rhombohedral CsInBr2 (R-3m), +1.5% biaxial strain in the (0001) plane by r2SCAN => energy relative to the unstrained structure 0.665 meV atom⁻¹, direction-averaged in-plane stress σip (positive for tension) 0.167 GPa
orthorhombic cadmium diphosphide, -1.5% uniaxial strain along [010], other dimensions held by r2SCAN => energy relative to the unstrained structure 1.493 meV atom⁻¹, applied uniaxial stress (σ > 0 for tension) -1.382 GPa
CdI2-type hafnium(IV) selenide, +1.6% uniaxial strain along [1-100], other dimensions held by vdW-DF3-opt1 => energy relative to the unstrained structure 2.293 meV atom⁻¹, applied uniaxial stress (σ > 0 for tension) 1.877 GPa
cubic Zn6TiO8 (Fm-3m), +1.5% uniaxial strain along [111] by PET-OMat-S (machine-learned potential) => energy relative to the unstrained structure 1.225 meV atom⁻¹, applied uniaxial stress (σ > 0 for tension) 2.448 GPa
inverse Heusler Fe2CoSi, +1.5% biaxial strain in the (001) plane, other dimensions held by PET-OMat-S (machine-learned potential) => energy relative to the unstrained structure 7.393 meV atom⁻¹, direction-averaged in-plane stress σip (positive for tension) 6.850 GPa
monoclinic CaMg3Se4 (Cm), -2.4% uniaxial strain along [010] by vdW-DF-cx => energy relative to the unstrained structure 1.837 meV atom⁻¹, applied uniaxial stress (σ > 0 for tension) -0.867 GPa
monoclinic Cd5S4Se (Cm), +4.5% uniaxial strain along [010], other dimensions held by Stillinger-Weber (force field) => energy relative to the unstrained structure 17.25 meV atom⁻¹, applied uniaxial stress (σ > 0 for tension) 4.690 GPa
iridium, -1.6% biaxial strain in the (111) plane by PET-OMAD-S (machine-learned potential) => energy relative to the unstrained structure 21.29 meV atom⁻¹, direction-averaged in-plane stress σip (positive for tension) -15.57 GPa
orthorhombic CaSn2Se3 (Immm), +1.5% shear strain between [001] and [010] by r2SCAN (remark: doubtful: the cell may not be fully relaxed) => energy relative to the unstrained structure 0.349 meV atom⁻¹, stress in shear 0.283 GPa
Sc3AlN4 (Pm-3m), +3% biaxial strain in the (001) plane by PBEsol => energy relative to the unstrained structure 24.39 meV atom⁻¹, direction-averaged in-plane stress σip (positive for tension) 11.71 GPa
Al2Tl2SSe3 (P3m1), -3% biaxial strain in the (0001) plane, other dimensions held by r2SCAN+SOC => energy relative to the unstrained structure 19.50 meV atom⁻¹, direction-averaged in-plane stress σip (positive for tension) -4.828 GPa
orthorhombic Nb5Mo (Cmmm), -3.6% uniaxial strain along [010] by LDA (remark: doubtful) => energy relative to the unstrained structure 4.362 meV atom⁻¹
monoclinic Ba2Sn3O8 (C2/m), +1.5% biaxial strain in the (001) plane by PBEsol+D3 => energy relative to the unstrained structure 2.684 meV atom⁻¹, direction-averaged in-plane stress σip (positive for tension) 1.746 GPa
monoclinic BiRhI6 (C2), -2.25% uniaxial strain along [100] by SevenNet-l3i5+D3(BJ) (machine-learned potential) => energy relative to the unstrained structure 1.395 meV atom⁻¹, applied uniaxial stress (σ > 0 for tension) -0.534 GPa
chalcopyrite silver thioaluminate (I-42d), +2% uniaxial strain along [001] by PBEsol => energy relative to the unstrained structure 0.962 meV atom⁻¹, applied uniaxial stress (σ > 0 for tension) 0.765 GPa
Rb2Li2ThO4 (C2/m), +0.75% biaxial strain in the (010) plane by rMS-RPBEl => energy relative to the unstrained structure 0.556 meV atom⁻¹, direction-averaged in-plane stress σip (positive for tension) 0.781 GPa
trigonal GaAlNP (P3m1), -2.25% uniaxial strain along [11-20], other dimensions held by r2SCAN => energy relative to the unstrained structure 4.994 meV atom⁻¹, applied uniaxial stress (σ > 0 for tension) -4.900 GPa
Mg3ZnO4 (C2/m), -1.6% biaxial strain in the (010) plane by PBEsol => energy relative to the unstrained structure 6.130 meV atom⁻¹, direction-averaged in-plane stress σip (positive for tension) -6.104 GPa
tetragonal Pb2SeTe (P4/nmm), +1.6% biaxial strain in the (001) plane by GFN1-xTB (tight binding) => energy relative to the unstrained structure 12.56 meV atom⁻¹, direction-averaged in-plane stress σip (positive for tension) 4.266 GPa
indium monophosphide, +3.6% shear strain between [110] and [001] by PBEsol => energy relative to the unstrained structure 4.437 meV atom⁻¹, stress in shear 1.560 GPa
trigonal Hf2Zr2S3Se5 (P3m1), +1.5% biaxial strain in the (0001) plane by r2SCAN+D3(BJ) => energy relative to the unstrained structure 5.100 meV atom⁻¹, direction-averaged in-plane stress σip (positive for tension) 2.186 GPa
half-Heusler TiPtGe (F-43m), +3% biaxial strain in the (110) plane by SCAN+rVV10 => energy relative to the unstrained structure 28.59 meV atom⁻¹, direction-averaged in-plane stress σip (positive for tension) 8.435 GPa
trigonal Al3PSb2 (P3m1), +1.6% uniaxial strain along [0001], other dimensions held by PET-OMAD-S (machine-learned potential) => energy relative to the unstrained structure 2.355 meV atom⁻¹, applied uniaxial stress (σ > 0 for tension) 1.794 GPa
rhombohedral indium gallium zinc oxide (R3m), -1% uniaxial strain along [0001] by r2SCAN => energy relative to the unstrained structure 0.693 meV atom⁻¹, applied uniaxial stress (σ > 0 for tension) -1.895 GPa
tetragonal LiCa2PSe (P4/mmm), -1.5% biaxial strain in the (001) plane by PBEsol => energy relative to the unstrained structure 4.885 meV atom⁻¹, direction-averaged in-plane stress σip (positive for tension) -2.118 GPa
2H-zinc monosulfide, -1% biaxial strain in the (10-10) plane by Stillinger-Weber (force field) => energy relative to the unstrained structure 1.285 meV atom⁻¹, direction-averaged in-plane stress σip (positive for tension) -1.067 GPa
rhombohedral Li7TaO6 (R3), +1.2% uniaxial strain along [0001] by PBEsol => energy relative to the unstrained structure 0.591 meV atom⁻¹, applied uniaxial stress (σ > 0 for tension) 1.723 GPa
tetragonal AgHg2GaTe4 (I-42m), -1.2% biaxial strain in the (001) plane by PBEsol => energy relative to the unstrained structure 1.244 meV atom⁻¹, direction-averaged in-plane stress σip (positive for tension) -0.534 GPa
SiC (P42/mnm), -3% uniaxial strain along [100], other dimensions held by vdW-DF3-opt1 => energy relative to the unstrained structure 11.28 meV atom⁻¹, applied uniaxial stress (σ > 0 for tension) -10.75 GPa
t-zirconium(IV) oxide, +3% shear strain between [100] and [001] by PET-OMat-S+D3(BJ) (machine-learned potential) => energy relative to the unstrained structure 0.977 meV atom⁻¹, stress in shear 0.919 GPa
VNi5 (C2/m), +0.5% uniaxial strain along [001] by PET-OMat-S (machine-learned potential) => energy relative to the unstrained structure 0.195 meV atom⁻¹, applied uniaxial stress (σ > 0 for tension) 1.142 GPa
trigonal germanium disulphide (P3121), +1.5% biaxial strain in the (0001) plane, other dimensions held by CHGNet 0.3.0 (machine-learned potential) => energy relative to the unstrained structure 1.138 meV atom⁻¹, direction-averaged in-plane stress σip (positive for tension) 0.454 GPa